Calculated properties

Zn₈SeTe₇ (space group P3m1), (10-10) in-plane biaxial strain of -1% by PET-OMAD-S (machine-learned potential) => lowest Γ-point phonon frequency excluding acoustic modes (imaginary reported as negative) 20.27 cm⁻¹
ZrWSe₂Te₂ (space group P3m1) by optB88-vdW => lowest Γ-point phonon frequency excluding acoustic modes (imaginary reported as negative) 22.84 cm⁻¹
Zn₇Se₆Te (space group R3m) by PBEsol => lowest Γ-point phonon frequency excluding acoustic modes (imaginary reported as negative) 26.91 cm⁻¹
Zr₂Ti₂PbSb (zirconium titanium lead antimonide) (space group I4mm) by r²SCAN => lowest Γ-point phonon frequency excluding acoustic modes (imaginary reported as negative) 78.60 cm⁻¹